crystal & symmetry & method & formation energy [eV per atom] \\
\hline
Co3SeSi2S & R3m & PBEsol & -0.30 \\